At the DFT (PBEsol) level, Pb3SrTe4 (Cmmm, #65) shows a bulk modulus K of 42 GPa. At the DFT (PBEsol) level, Ag2Cu3Pt (P-3m1, #164) shows a bulk modulus K of 164 GPa. At the DFT (PBEsol) level, Ir6RhTi (Fm-3m, #225) shows a bulk modulus K of 346 GPa. At the SevenNet-l3i5 (machine-learned potential) level, Cl2Cs2F2Pb (I4/mmm, #139) shows a bulk modulus K of 20 GPa. At the DFT (PBEsol) level, Al6As3GaP4 (R3m, #160) shows a bulk modulus K of 80 GPa. According to DFT (PBEsol), Y3AlIn2O9 (Cc) has a bulk modulus K of 161 GPa. According to hybrid DFT (HSE06), B2Ir2LaN (I4/mmm, #139) has a bulk modulus K of 248 GPa. At the PET-OMAD-S (machine-learned potential) level, Ti2Pd2InGa (P-6m2) shows a bulk modulus K of 139 GPa. At the DFT (PBEsol) level, Ba2Br6NaTl (R3, #146) shows a bulk modulus K of 16 GPa. According to MACE-MPA-0 (machine-learned potential), HfPtZn4 (P6/mmm) has a bulk modulus K of 126 GPa. At the MACE-MPA-0 (machine-learned potential) level, Al2Nb2Ru5Ti (P4/mmm, #123) shows a bulk modulus K of 216 GPa. According to DFT (PBEsol), Al2Se4Te (I4/m, #87) has a bulk modulus K of 24 GPa. At the DFT (PBEsol) level, ordered Hf0.5Zr0.5Ge (R-3m, #166) shows a bulk modulus K of 122 GPa. At the DFT (PBEsol) level, HgMg2Te6Zn3 (P3m1, #156) shows a bulk modulus K of 43 GPa. At the hybrid DFT (HSE06) level, CaPPt (P6_3/mmc, #194) shows a bulk modulus K of 100 GPa. According to DFT (PBEsol), Mn2InAl (P4/mmm) has a bulk modulus K of 132 GPa. According to PET-OMAD-S (machine-learned potential), ordered In0.2Ga0.2Al0.6N (Imm2, #44) has a bulk modulus K of 177 GPa. At the PET-MAD-S 1.6 (machine-learned potential) level, Au3CdY4 (P4/mmm, #123) shows a bulk modulus K of 77 GPa. According to optPBE-vdW, Co2CuHf (P4/mmm, #123) has a bulk modulus K of 171 GPa. According to DFT (PBEsol), Al4CaZn3 (P4/mmm, #123) has a bulk modulus K of 70 GPa. According to DFT (PBEsol), LaNiP (I4_1md, #109) has a bulk modulus K of 119 GPa. At the DFT (PBEsol) level, Fe4Ir (I4/m, #87) shows a bulk modulus K of 211 GPa. According to HISS, MoNbTa2 (F-43m, #216) has a bulk modulus K of 224 GPa. According to rVV10, MnS4Sn (P2/m, #10) has a bulk modulus K of 42 GPa.